Task: estimate the RPA@PBEsol//r2SCAN+rVV10 result for the reaction HCl(g) → HCl(surface, split or whole) on silanol-terminated alpha-quartz SiO$_{2}$ (0001) surface (9.7 geminal OH/nm²) after a HCl uptake of 5.6 molecules/nm² (A = 1.44 nm² per surface cell) (remark: not checked against measurements).
Answer: cumulative average reaction energy up to this coverage, starting from zero -0.13 eV

Task: estimate the RPA@PBEsol//r2SCAN+rVV10 result for the reaction N(surface) + 3 HCl(g) → 3 Cl(surface) + NH3(g) on originally adsorbate-free β-Si$_{3}$N$_{4}$(10$\bar{1}$0) with 1.5 × 10¹⁴ N atoms/cm² each replaced by 3 Cl (A = 1.32 nm² per surface cell) (remark: not checked against measurements; a rebuilt layer, which a real surface needn't reach).
Answer: cumulative average reaction energy up to this coverage, starting from zero -5.43 eV

Task: estimate the r2SCAN+rVV10 result for the reaction Br(g) → Br(surface) on molybdenum (110) surface, bare before adsorption, with 3.6 × 10¹⁴ Br atoms/cm² adsorbed (A = 0.84 nm² per surface cell) (remark: this method missed its lab check).
Answer: cumulative average reaction energy up to this coverage, starting from zero -4.26 eV

Q: What does HSE06//r2SCAN+rVV10 give for the reaction O(surface) + 2 HCl(g) → 2 Cl(surface) + H2O(g) on initially bare amorphous InGaZnO4, after replacing 7.7 O per nm² by 2 Cl each (1.16 nm² cell) (remark: not checked against measurements; a rebuilt layer, which a real surface needn't reach; one patch of a glass that a learned potential made)?
A: The cumulative average reaction energy up to this coverage, starting from zero is -1.70 eV and the mean energy of reaction for raising the coverage from 6.0 per nm² to this value is -1.13 eV.

Q: What does RPBE//r2SCAN+rVV10 give for the reaction OH(surface) + HF(g) → F(surface) + H2O(g) on OH/H-terminated Si(100)-(2×1), one OH and one H per dimer with the OH all on one side of the row, with 0.8 OH per nm² replaced by F (A = 1.18 nm² per surface cell) (remark: r2SCAN+rVV10 missed its lab check on metals)?
A: The cumulative average reaction energy up to this coverage, starting from zero is -0.39 eV.

Q: What does RPA@PBEsol//r2SCAN+rVV10 give for the reaction HF(g) → HF(surface, split or whole) on initially clean m-HfO$_{2}$(001) with 8.5 HF/nm² adsorbed (rearranged structure) (A = 1.05 nm² per surface cell) (remark: not checked against measurements; a rebuilt layer, which a real surface needn't reach)?
A: The cumulative average reaction energy up to this coverage, starting from zero is -1.79 eV.

Task: estimate the RPBE//r2SCAN+rVV10 result for the reaction O(surface) + F2(g) → 2 F(surface) + 1/2 O2(g) on fluorinated bixbyite In$_{2}$O$_{3}$(111) with 3.4 μ-F per nm², after each of 0.6 O per nm² was exchanged for 2 F (A = 1.78 nm² per surface cell) (remark: not checked against measurements).
Answer: cumulative average reaction energy up to this coverage, starting from zero -4.00 eV

Q: What does RPBE//r2SCAN+rVV10 give for the reaction F(g) → F(surface) on initially bare InP(110), after adsorbing 8.2 F per nm² (1.47 nm² cell) (remark: r2SCAN+rVV10 missed its lab check on metals; a rebuilt layer, which a real surface needn't reach)?
A: The cumulative average reaction energy up to this coverage, starting from zero is -4.06 eV.

Q: What does rev-vdW-DF2//r2SCAN+rVV10 give for the reaction 1/2 H2(g) → H(surface) on otherwise clean (10$\bar{1}$0) surface of wurtzite ZnO at an adsorbed hydrogen coverage of 1.5 atoms nm⁻² (A = 1.34 nm² per surface cell) (remark: not checked against measurements)?
A: The cumulative average reaction energy up to this coverage, starting from zero is -0.25 eV.

Task: estimate the RPBE//r2SCAN+rVV10 result for the reaction HF(g) → F(surface) + 1/2 H2(g) on aluminum (100) surface, bare before adsorption, with 18.9 × 10¹⁴ F atoms/cm² adsorbed (A = 1.27 nm² per surface cell) (remark: r2SCAN+rVV10 missed its lab check; a rebuilt layer, which a real surface needn't reach).
Answer: cumulative average reaction energy up to this coverage, starting from zero -1.57 eV

Task: estimate the rev-vdW-DF2//r2SCAN+rVV10 result for the reaction 1/2 O2(g) → O(surface) on initially bare Ru(0001), after adsorbing 4.0 O per nm² (0.76 nm² cell) (remark: r2SCAN+rVV10 missed its lab check).
Answer: cumulative average reaction energy up to this coverage, starting from zero -3.14 eV and mean energy of reaction for raising the coverage from 1.3 per nm² to this value -3.15 eV

Task: estimate the r2SCAN+rVV10 result for the reaction O(surface) + F2(g) → 2 F(surface) + 1/2 O2(g) on initially bare MgO(100) after substitution of 8.5 O per nm², each by 2 F (A = 1.41 nm² per surface cell) (remark: not checked against measurements; a rebuilt layer, which a real surface needn't reach).
Answer: cumulative average reaction energy up to this coverage, starting from zero -5.53 eV

Q: What does r2SCAN+rVV10 give for the reaction HCl(g) → Cl(surface) + 1/2 H2(g) on rearranged form of bare C54-TiSi2(001), after adsorbing 11.5 Cl per nm² (A = 1.57 nm² per surface cell) (remark: not checked against measurements; a rebuilt layer, which a real surface needn't reach)?
A: The cumulative average reaction energy up to this coverage, starting from zero is -1.28 eV.

Task: estimate the RPBE//r2SCAN+rVV10 result for the reaction HF(g) → HF(surface, split or whole) on hydroxylated β-Ga$_{2}$O$_{3}$(010) (5.8 terminal and 5.8 bridging OH/nm²) after adsorption of 0.7 HF/nm² (A = 1.37 nm² per surface cell) (remark: not checked against measurements).
Answer: cumulative average reaction energy up to this coverage, starting from zero -0.76 eV

Q: What does rev-vdW-DF2//r2SCAN+rVV10 give for the reaction S(surface) + 1/2 F2(g) → F(surface) + 1/2 S2(g) on single-layer MoS$_{2}$ after substitution of 11.5 S/nm² by F (A = 1.40 nm² per surface cell) (remark: not checked against measurements)?
A: The cumulative average reaction energy up to this coverage, starting from zero is -0.36 eV.

Task: estimate the HSE06//r2SCAN+rVV10 result for the reaction 1/2 H2(g) → H(surface) on initially bare Ge(100), with buckled dimers (p(2×2)), after adsorbing 3.1 H per nm² (1.28 nm² cell) (remark: r2SCAN+rVV10 missed its lab check on metals).
Answer: cumulative average reaction energy up to this coverage, starting from zero -0.61 eV and mean energy of reaction for raising the coverage from 1.6 per nm² to this value -0.61 eV

Q: What does RPBE//r2SCAN+rVV10 give for the reaction HF(g) → HF(surface, split or whole) on HF-covered hydroxylated anatase TiO$_{2}$(001) (terminal OH density 4.7 nm⁻², HF coverage 4.7 nm⁻²) (A = 1.28 nm² per surface cell) (remark: not checked against measurements; a rebuilt layer, which a real surface needn't reach)?
A: The cumulative average reaction energy up to this coverage, starting from zero is -0.72 eV and the mean energy of reaction for raising the coverage from 3.1 per nm² to this value is -0.62 eV.

Task: estimate the r2SCAN+rVV10 result for the reaction H(g) → H(surface) on copper (100) surface, bare before adsorption, with 1.0 × 10¹⁴ H atoms/cm² adsorbed (A = 1.01 nm² per surface cell) (remark: this method missed its lab check).
Answer: cumulative average reaction energy up to this coverage, starting from zero -2.62 eV

Task: estimate the HSE06//r2SCAN+rVV10 result for the reaction O(surface) + Br2(g) → 2 Br(surface) + 1/2 O2(g) on surface obtained from clean α-Al$_{2}$O$_{3}$(0001) by exchanging 2.9 O/nm² for 2 Br apiece (A = 1.37 nm² per surface cell) (remark: not checked against measurements; a rebuilt layer, which a real surface needn't reach).
Answer: cumulative average reaction energy up to this coverage, starting from zero 0.09 eV

Q: What does (RPA+rSE)@PBEsol//r2SCAN+rVV10 give for the reaction HBr(g) → HBr(surface, split or whole) on HBr/m-ZrO$_{2}$($\bar{1}$11) at a coverage of 5.3 HBr per nm², starting from the clean surface (A = 1.33 nm² per surface cell) (remark: not checked against measurements; a rebuilt layer, which a real surface needn't reach; rSE may overbind here)?
A: The cumulative average reaction energy up to this coverage, starting from zero is -1.62 eV.

Task: estimate the HSE06//r2SCAN+rVV10 result for the reaction H(g) → H(surface) on initially bare AlN(10-10), after adsorbing 4.3 H per nm² (0.93 nm² cell) (remark: not checked against measurements).
Answer: cumulative average reaction energy up to this coverage, starting from zero -3.21 eV

Q: What does r2SCAN+rVV10 give for the reaction S(g) → S(surface) on iridium (111) surface, bare before adsorption, with 5.2 × 10¹⁴ S atoms/cm² adsorbed (A = 0.76 nm² per surface cell) (remark: this method missed its lab check)?
A: The cumulative average reaction energy up to this coverage, starting from zero is -5.67 eV.

Task: estimate the rev-vdW-DF2//r2SCAN+rVV10 result for the reaction 1/2 H2(g) → H(surface) on nickel (110) surface, bare before adsorption, with 17.7 × 10¹⁴ H atoms/cm² adsorbed (A = 0.68 nm² per surface cell) (remark: r2SCAN+rVV10 missed its lab check; its electronic state is in doubt).
Answer: cumulative average reaction energy up to this coverage, starting from zero -0.42 eV and mean energy of reaction for raising the coverage from 11.8 per nm² to this value -0.39 eV

Task: estimate the RPBE//r2SCAN+rVV10 result for the reaction HCl(g) → Cl(surface) + 1/2 H2(g) on silver (100) surface, bare before adsorption, with 3.0 × 10¹⁴ Cl atoms/cm² adsorbed (A = 1.33 nm² per surface cell) (remark: r2SCAN+rVV10 missed its lab check).
Answer: cumulative average reaction energy up to this coverage, starting from zero -0.47 eV

Task: estimate the rev-vdW-DF2//r2SCAN+rVV10 result for the reaction HCl(g) → HCl(surface, split or whole) on Si$_{0.5}$Ge$_{0.5}$(100)-(2×1) with one H per dimer atom, after taking up 0.8 HCl per nm² (A = 1.23 nm² per surface cell) (remark: r2SCAN+rVV10 missed its lab check on metals; a rebuilt layer, which a real surface needn't reach; one random arrangement of the alloy).
Answer: cumulative average reaction energy up to this coverage, starting from zero -0.92 eV

Q: What does r2SCAN+rVV10 give for the reaction H2O(g) → O(surface) + H2(g) on originally adsorbate-free diamond(100) with rows of non-buckled dimers in 2×1 order, with 1.0 O nm⁻² added by adsorption (A = 1.01 nm² per surface cell) (remark: this method missed its lab check on metals; r2SCAN+rVV10's magnetism here may be an artefact)?
A: The cumulative average reaction energy up to this coverage, starting from zero is 0.22 eV.